Calculated properties

formula  space group  system  method  remark  result  expt.
cubic cobalt metal  #225  (331)-oriented surface  DFT-r2SCAN  -  workfunction 4.6 eV  Co (fcc, Fm-3m): work function = 5 eV
orthorhombic K3MoO4  #62  -  r2SCAN+U  -  formation enthalpy -2.0 eV per atom  -
orthorhombic BeSiSb2  #51  -  DFT-r2SCAN  -  shear elastic modulus 45 GPa; E 108 GPa  -
monoclinic LiGe2Br5  #8  -  DFT-r2SCAN  -  electronic part of the relative permittivity at the r²SCAN level 4.83  -
monoclinic ZnBeS2  #8  -  DFT-HSE06  -  V/N 17 A^3/atom  -
orthorhombic LiInSb4  #22  temperature: 300  r2SCAN+rVV10  -  maximum directional lattice thermal conductivity at 300 K from the Boltzmann transport equation with r2SCAN 4.64 W/m-K; r2SCAN-BTE orientationally averaged lattice thermal conductivity at 300 K in the isotopically pure limit 3.04 W/m-K; r2SCAN BTE 4ph share of heat-carrying phonon scattering at T = 300 K 13.8 %; r2SCAN BTE mean free path Λ50 at 50% thermal conductivity accumulation at 300 K 48.8 nm; κph,a (300 K, r2SCAN BTE) 4.64 W/m-K; b-axis lattice thermal conductivity at 300 K from the Boltzmann transport equation with r2SCAN 1.10 W/m-K  -
tetragonal TiRh2Pt5BeSi  #107  (001)-oriented surface  DFT-r2SCAN  -  surface energy per unit area 2.0 J/m²  -
monoclinic aluminium orthoborate  #14  -  DFT-HSE06  -  calculated VBM–CBM gap 8.3 eV  -
cubic Ag3NbSe4  #215  -  r2SCAN+rVV10  -  formation enthalpy -0.4 eV per atom  -
monoclinic Nb2VMo2ReAl2  #5  wavelength: 633, thickness: 10  r2SCAN, for the best-conducting or the mean polarisation  above a zero of ε1 at 0.25 eV that is too damped to count  energy of the first plasmon for the polarisation of highest conductivity or averaged over polarisations 20.99 eV  -
rhombohedral Zn2Ti3O8  #155  -  r2SCANh  -  V/N 11 A^3/atom  -
orthorhombic MgBeGeB5  #64  -  DFT-r2SCAN  -  ρ 3.34 g/cm^3; energy relative to competing phases 87 meV atom⁻¹; atomisation energy per atom 5.11 eV per atom  -